DFT results

Crystal; Symmetry; Case; Theory; Calculated band gap [eV]; expt.
cubic TaRh2Zn; Fm-3m; -; rev-vdW-DF2; 0.00; -
orthorhombic GaIn2AlN4; Cmmm; -; DFT (PBEsol); 0.69; -
orthorhombic MnO; Cmc2_1; biaxial ε∥ = -2%, (001) plane; r2SCAN0; 3.05; unstrained MnO (Fm-3m): band gap = 3.6 eV (298 K)
rhombohedral HfSeH2; R3m; -; HSE12s; 1.13; -
monoclinic Ag2CO3; P2_1/m; under 8 GPa pressure; DFT (LDA); 0.62; Ag2CO3 (monoclinic, P21/m) at ambient pressure: band gap = 2.5 eV
tetragonal YZrPt; P4/nmm; -; WC; 0.00; -
rhombohedral Sr2TeBr2; R-3m; uniaxially strained by +0.75% along [0001]; r2SCAN+D3(BJ); 3.24; -
half-Heusler TaPtGa; -; ε = +2% along [110], all other strain components zero; hybrid DFT (HSE06); 1.53; -
triclinic MgAgGaSe2S; P1; -; hybrid DFT (HSE06); 1.60; -
tetragonal GeS2; P4_2/nmc; -; GLLB-SC; 2.33; GeS2 (phase not stated): band gap = 3.4 eV
AgGaSe2O8; C2/m; -; hybrid DFT (HSE06); 3.16; -
orthorhombic Sc2HfSe4; Cmmm; -; HISS; 0.00; -